First-principles data

Calculations on HfCoSi [#216] (-0.75% (110) biaxial strain) with GGA-PBEsol yield a ρ_calc of 9.493 g cm⁻³, a mean nearest-neighbour (NN) spacing of 2.458 Å, a shortest bond length from Co to its first coordination sphere of 2.453 Å, a longest Co bond length in the first coordination shell of 2.488 Å and an out-of-plane strain ε⊥ for the (110) orientation of 0.855 %.
Calculations on AlBAs₂ [#160] with GGA-PBEsol yield a ρ_calc of 4.285 g cm⁻³, a mean nearest-neighbour (NN) spacing of 2.180 Å, a unit-cell parameter a of 3.678 Å, a lattice constant c of 18.62 Å and an As-site bond distance averaged over the first neighbor shell of 2.239 Å.
With GGA-PBE, we obtain for PdPt₂ [#194] a ρ_calc of 17.39 g cm⁻³, a mean nearest-neighbour (NN) spacing of 2.633 Å, a unit-cell parameter a of 4.516 Å, a lattice constant c of 5.367 Å and a Pt-site bond distance averaged over the first neighbor shell of 2.854 Å.
Calculations on Cs₄RhCuC₄ [#164] with GGA-PBEsol yield a ρ_calc of 4.495 g cm⁻³, a mean nearest-neighbour (NN) spacing of 2.204 Å, a unit-cell parameter a of 5.605 Å, a lattice constant c of 10.13 Å and a mean distance d_avg of the 2 nearest atoms from the Cu site of 1.821 Å.